First-principles data

We ran rSCAN on zinc-blende ZnO and found that its energy difference ΔE with respect to the wurtzite phase is 8.66 meV/atom.